powellite (calcium molybdenum oxide), Ca_Mo
functional: HSE
transition level above valence band (+4/+3): 0.45 eV
transition level below conduction band (+4/+3): 4.61 eV
transition level above valence band (+3/+2): 1.63 eV
transition level below conduction band (+3/+2): 3.43 eV
transition level above valence band (+2/+1): 1.77 eV
transition level below conduction band (+2/+1): 3.29 eV

2H-barium nickel trioxide (No. 194), Vac_O
functional: r²SCAN with HSE06 band edges
transition level above valence band (+2/+1): 1.12 eV
transition level below conduction band (+2/+1): 2.13 eV
transition level above valence band (+1/0): 1.79 eV
transition level below conduction band (+1/0): 1.46 eV
transition level above valence band (0/-1): 2.46 eV
transition level below conduction band (0/-1): 0.79 eV

LaMg2 (10-10) (No. 194), outermost layer La2Mg, subsurface 2 Mg
functional: r²SCAN
outer atoms move out from slab middle (La): -0.24 Å
outer atoms move out from slab middle (Mg): -0.08 Å

orthorhombic zirconium(IV) molybdate, Vac_Mo (q = 0), 2a site (0, 0.55, 0.68), Mo-rich conditions
functional: r²SCAN
defect formation energy: 12.11 eV